At the r²SCAN+D4 level, neutral antisite gallium on the phosphorus sublattice (site 2 of 5) in Ga5AlP5Sb (Pmm2) (24-atom cell, chemical potentials of the pure elements) shows an E_f of 2.70 eV. According to HSE06 hybrid DFT, the (110) surface of Nb3Ni2 (I4/mmm) (9.0 Å film) has a workfunction of 4.28 eV. According to DFT (PBEsol), a neutral Rh vacancy (5-fold site) in YRh2As2 (P4/nmm) (30-atom cell, from the pure elements) has an E_f of 1.03 eV. At the DFT (PBEsol) level, neutral antisite copper on the nickel sublattice in TiNi2Cu (P4/mmm) (32-atom cell, chemical potentials of the pure elements) shows an E_f of 0.63 eV. At the r2SCAN meta-GGA level, Fr2Ag4Cu2TeS3 (Cm) (remark: doubtful) shows a conduction-band effective mass of 0.50 m_e. At the HISS+SOC level, the (11-20) surface of BaTlSb (P6_3mc) (9.7 Å slab) shows an electron affinity χ of 2.58 eV. According to TASK, a neutral vacant magnesium site (site 2 of 2) in Mg2CdHgTe4 (I-4) (periodic cell with 32 atoms) has a calculated widest band gap in the vicinity of the Fermi level of 2.212 eV and a calculated E_LUMO − E_HOMO of 0.000 eV. According to HSE06 hybrid DFT, V substituting for Cr in ScCrO4 (Cmcm) (1 in 6) (remark: doubtful: it includes the strain energy of another functional's geometry) has a substitution energy of -3.55 eV. According to r2SCAN meta-GGA, a neutral interstitial boron atom in AgCuGa (P-6m2) (36-atom cell, chemical potentials of the pure elements) has an E_f of 2.26 eV. According to DFT (PBEsol), NiAu2 (I4/mmm) has a volume of 14.8 Å3/atom. According to r²SCAN+D3(BJ), a sheet of VCl3 (P-31m) (2 layers) has an electron affinity χ of 6.09 eV. At the HSE06+D3 level, a sheet of Hf2SnS6 (P-31m) (1 layer) shows an electron affinity χ of 5.58 eV.